{"formula": "(O2)_i in low-density a-InGaZnO4 (ρ = 5.24 g cm⁻³)", "case": "site next to a void, relaxing at q = 0 to triplet O2 with no O–metal bonds, Fermi level at the CBM, referenced to gas-phase O2", "xc": "HSE06 (relaxed in HSE06)", "remark": "a learned potential made the glass; not checked against measurements, and a related check on crystals missed; without dispersion; one site in one model; includes a lasting rearrangement of the glass", "formation energy in charge state -1 [eV]": -0.58, "formation energy in charge state -2 [eV]": -0.85}